ωB97X-D3(BJ) gives the reactant complex of the gas-phase protolysis WH2Cp2 + HCl → WH2CpCl + CpH (in the singlet electronic state) a W-C distance (bond that the reaction breaks) of 2.23 Å, a W-C Mayer bond order (bond that the reaction breaks) of 2.50, a H-Cl distance (bond that the reaction breaks) of 1.32 Å, a H-Cl Mayer bond order (bond that the reaction breaks) of 0.86, a W-Cl distance (bond that the reaction forms) of 3.94 Å and a W-Cl Mayer bond order (bond that the reaction forms) of 0.05.

ωB97X-D3(BJ) predicts that gaseous W(vinyl)Cl5 (name: pentachloro(vinyl)tungsten) has a W-C distance (center to ligand) of 2.094 Å, a shortest W-Cl distance (center to ligand) of 2.265 Å, a longest W-Cl distance (center to ligand) of 2.324 Å, a smallest C-W-Cl angle of 80 degrees, a largest C-W-Cl angle of 161 degrees and a smallest Cl-W-Cl angle of 81 degrees.